Calculated properties

Within LDA, the (110) surface of Pd2AgGa (P4/mmm) (6.2 Å film) (remark: doubtful: it includes the strain energy of another functional's geometry) is found to have a surface energy of 1.55 J/m2.